Formula & Symmetry & Theory & Computed band gap [eV] \\
\hline
Bi$_{2}$Sn$_{3}$Se$_{6}$ & R$\bar{3}$m & HSE06 & 0.47 \\